{"formula": "single Zn atom adsorbed on a two-monolayer pseudomorphic Zn film on Cu(111)", "xc": "r2SCAN+rVV10", "remark": "this method missed its lab check on metal adatoms; the added element's arrangement is assumed", "adatom adsorption energy E_ads (gas-phase atom as zero, negative if bound) [eV]": -0.423}
{"formula": "single cobalt adatom on the (110) surface of molybdenum whose outermost layer is 25 at.% cobalt", "xc": "r2SCAN+rVV10", "remark": "this method missed its lab check on metal adatoms; the added element's arrangement is assumed", "adatom adsorption energy E_ads (gas-phase atom as zero, negative if bound) [eV]": -4.381}